Computed values

We ran r2SCAN on ScTiSbO₆ (P3̄1c, #163) (temp. 600 K) and found that its frequency below which phonons contribute 50% of κL is 74 cm-1 and its frequency below which phonons contribute 90% of κL is 255 cm-1. We ran r²SCAN+U on MnF2 (Pbcn) and found that its cv at 298 K is 0.706 kJ/(kg K). When TiSe₃ (P2₁/m, #11) is calculated with r²SCAN+rVV10 (remark: without LO-TO splitting), the ω_max(Γ) is 336 cm-1. When Ta₃Al₂C (P4₁32, #213) is calculated with r2SCAN, the electrical resistivity at 300 K is 70.0 micro-ohm cm. When holes in cubic Y2O3 (Ia-3) is calculated with r²SCAN with spin–orbit coupling, the Seebeck coefficient S at T = 600 K and doping concentration 1e+18 cm⁻³ is 810 μV/K, the Seebeck coefficient S at T = 600 K and doping concentration 1e+19 cm⁻³ is 612 μV/K, the Seebeck coefficient S at T = 600 K and doping concentration 1e+20 cm⁻³ is 413 μV/K and the Seebeck coefficient S at T = 600 K and doping concentration 1e+21 cm⁻³ is 214 μV/K. When free holes in CuAl₃Se₅ (P1, #1) is calculated with r²SCAN with spin–orbit coupling, the Seebeck coefficient S at T = 900 K and doping concentration 1e+18 cm⁻³ is 802 μV/K, the Seebeck coefficient S at T = 900 K and doping concentration 1e+19 cm⁻³ is 604 μV/K, the Seebeck coefficient S at T = 900 K and doping concentration 1e+20 cm⁻³ is 406 μV/K and the Seebeck coefficient S at T = 900 K and doping concentration 1e+21 cm⁻³ is 212 μV/K. We ran r2SCAN on Ba₂MgZrS₅ (Cmc2₁, #36) and found that its na is 2.469, its refractive index nb (E ∥ b) is 2.404 and its refractive index nc (E ∥ c) is 2.234. We ran r²SCAN+rVV10 on GdSI (Pmmn, #59) (temp. 300 K) and found that its single-grain lattice thermal conductivity κl (a axis, 100 nm grain) is 2.2 W/m-K, its b-axis κph within one 100 nm crystallite is 2.3 W/m-K and its intragranular κ_lat along the c axis (grain size 100 nm) is 0.32 W/m-K. We ran r2SCAN on BeSiAsP (Cc) (remark: signs depend on the cell's orientation) and found that its piezoelectric constant e31 is 0.15 C/m2, its piezoelectric constant e32 is -0.15 C/m2, its piezoelectric constant e33 is 0.00 C/m2 and its piezoelectric constant e35 is -0.01 C/m2. When BaRh(PO₄)₂ (C2/m, #12) (temp. 300 K) is calculated with r2SCAN, the median vg of heat-carrying phonons along the direction of lowest κ is 1.8 km s⁻¹ and the median relaxation time τ of the heat carriers in the most thermally resistive direction is 5.6 ps. When Ba₄Ta₂WO₁₂ (R3m, #160) is calculated with r2SCAN, the wavenumber of the highest-lying longitudinal polar phonon is 885 cm-1. When CB electrons in Ca₂BN₂F (Pnma, #62) is calculated with r²SCAN with spin–orbit coupling, the Seebeck coefficient S at T = 900 K and doping concentration 1e+18 cm⁻³ is -702 μV/K, the Seebeck coefficient S at T = 900 K and doping concentration 1e+19 cm⁻³ is -504 μV/K, the Seebeck coefficient S at T = 900 K and doping concentration 1e+20 cm⁻³ is -308 μV/K and the Seebeck coefficient S at T = 900 K and doping concentration 1e+21 cm⁻³ is -127 μV/K. We ran r2SCAN on γ-LiBO₂ and found that its peak center of the strongest Raman line is 585 cm-1, its percentage contribution of the strongest mode to the total integrated Raman intensity is 67, its scattering efficiency of the strongest Raman line is 15 ×10⁻⁹ per cm per sr, its total Raman scattering efficiency S is 23 ×10⁻⁹ per cm per sr and its directionally averaged high-frequency permittivity is 2.81. When La₂TiS₅ (Pnma, #62) (temp. 600 K) is calculated with r2SCAN, the ω at 50% κph accumulation (100 nm grains) is 56 cm-1 and the ω at 90% κph accumulation (100 nm grains) is 146 cm-1. We ran r²SCAN+U and HSE06 on Ba₃Mn₂RuO₉ (R3m, #160) and found that its ion-clamped dielectric constant is 5.56, its ionic dielectric constant is 19.4, its index of refraction (n) is 2.36, its n_max − n_min is 0.309, its normal-incidence reflectance below the band gap is 0.164 and its electronic contribution to the polarizability is 28.9 Å³ per formula unit. When holes in Mg6ZrO8 (Fm-3m) is calculated with HSE06 with spin–orbit coupling, the Seebeck coefficient S at T = 300 K and doping concentration 1e+18 cm⁻³ is 802 μV/K, the Seebeck coefficient S at T = 300 K and doping concentration 1e+19 cm⁻³ is 603 μV/K, the Seebeck coefficient S at T = 300 K and doping concentration 1e+20 cm⁻³ is 405 μV/K and the Seebeck coefficient S at T = 300 K and doping concentration 1e+21 cm⁻³ is 206 μV/K. When Y2RhSi3 (P63/mmc) is calculated with r2SCAN, the ħω_p,a is 2.8 eV and the ωp (E ∥ c) is 2.9 eV. We ran r2SCAN on BaNdCuO2(BO3) (P4bm) (at 600 K) and found that its median vg of heat-carrying phonons along the κ_max direction is 2.1 km s⁻¹ and its median lifetime of heat-carrying phonons along the direction of highest thermal conductivity is 2.0 ps. We ran r2SCAN on TiNb2O7 (Cm) and found that its minimum titanium–oxygen bond distance d_min is 1.74 angstrom and its minimum niobium–oxygen bond distance d_min is 1.76 angstrom. We ran HSE06 on Sc₇V₉O₂₄ (P1, #1) and found that its ion-clamped dielectric constant is 4.49, its index of refraction (n) is 2.12, its n_max − n_min is 0.030, its normal-incidence reflectance below the band gap is 0.129 and its electronic contribution to the polarizability is 56.8 Å³ per formula unit. We ran r²SCAN+U on FeSnF₆ (P1̄, #2) and found that its mean on-site interatomic force constant (IFC) for Fe is 186 N/m, its mean on-site interatomic force constant (IFC) for Sn is 556 N/m and its mean on-site interatomic force constant (IFC) for F is 131 N/m. When CB electrons in Ba₂MgAsP (Cmc2₁, #36) is calculated with r²SCAN with spin–orbit coupling, the Seebeck coefficient S at T = 600 K and doping concentration 1e+18 cm⁻³ is -511 μV/K, the Seebeck coefficient S at T = 600 K and doping concentration 1e+19 cm⁻³ is -316 μV/K, the Seebeck coefficient S at T = 600 K and doping concentration 1e+20 cm⁻³ is -144 μV/K and the Seebeck coefficient S at T = 600 K and doping concentration 1e+21 cm⁻³ is -70 μV/K. We ran r²SCAN+rVV10 on Ba₄HfS₆ (R3̄c, #167) (temp. 300 K) and found that its lattice thermal conductivity (κl) along [100] is 1.6 W/m-K, its lattice thermal conductivity κl in the b direction is 1.6 W/m-K and its κL along c is 2.1 W/m-K. When NaAlO₂ (P4₁2₁2, #92) is calculated with r2SCAN, the electron Fröhlich parameter αe is 2.40, the polaron binding energy E_pol (electron) is 158 meV, the conduction-band polaron mass is 0.71 m₀, the hole–LO-phonon Fröhlich coupling αh is 6.15 and the mean LO phonon frequency ωLO is 64 meV. When electrons in CdZn3S4 (P-43m) is calculated with r²SCAN with spin–orbit coupling, the Seebeck coefficient S at T = 900 K and doping concentration 1e+18 cm⁻³ is -427 μV/K, the Seebeck coefficient S at T = 900 K and doping concentration 1e+19 cm⁻³ is -235 μV/K and the Seebeck coefficient S at T = 900 K and doping concentration 1e+20 cm⁻³ is -86 μV/K. We ran r2SCAN on Ca₂TeO₅ (C2/c, #15) and found that its r.m.s. amplitude of vibration of oxygen parallel to the a axis at 298 K is 0.090 angstrom, its root mean square displacement (RMSD) of O along the crystallographic b axis at 298 K is 0.084 angstrom and its rms vibrational amplitude of oxygen in the c direction at 298 K is 0.088 angstrom. When Rh₃Te₈ (R3̄, #148) is calculated with PBEsol with spin–orbit coupling, the electrical resistivity at 300 K is 68.0 micro-ohm cm. We ran r²SCAN and HSE06 on CaAuF4 (I4/mcm) and found that its ν of the strongest IR band is 294 cm-1, its IIR of the strongest band is 468 km/mol, its total integrated IR intensity is 1523 km/mol and its wavenumber of the highest-lying longitudinal polar phonon is 503 cm-1. We ran r²SCAN+rVV10 on PrTeCl (P4/nmm, #129) (temp. 300 K) and found that its frequency below which phonons contribute 50% of κL is 68 cm-1 and its frequency below which phonons contribute 90% of κL is 182 cm-1. When DyCuSn (P63/mmc) is calculated with HSE06, the intrinsic carrier density at 300 K is 1.3e+21 cm⁻³, the intrinsic carrier density at 600 K is 1.3e+21 cm⁻³ and the intrinsic carrier density at 900 K is 1.4e+21 cm⁻³. When Cu₂InGaTe₂Se₂ (C2, #5) is calculated with r²SCAN with spin–orbit coupling (remark: The undoped crystal's own electrons and holes change the coefficient by 10 μV/K or more up to 10¹⁹ per cm³ at 600 K and up to 10¹⁹ at 900 K, and the second set's often at heavier doping and lower temperature too. Those values, of which some even have their sign reversed, hang on the gap, and on giving electrons and holes the same relaxation time. r2SCAN usually makes a gap too narrow. HSE06 gives these bands a gap of 0.84 eV), the undoped Seebeck coefficient at 300 K in the density-of-states scattering model is -436 μV/K, the undoped Seebeck coefficient at 600 K in the density-of-states scattering model is -209 μV/K and the undoped Seebeck coefficient at 900 K in the density-of-states scattering model is -138 μV/K. When La₂EuS₄ (I4̄2d, #122) is calculated with r2SCAN (remark: without LO-TO splitting), the ω_max(Γ) is 283 cm-1.